Computed values

We ran rev-vdW-DF2 on SiH2I2 on Si-terminated NiSi2(111) with 15.6 preadsorbed Si atoms per nm² (1.15 nm² of surface per periodic cell) and found that its internal I-Si bond length of the adsorbate is 2.46 Å and its internal Si-H bond length of the adsorbate is 1.49 Å.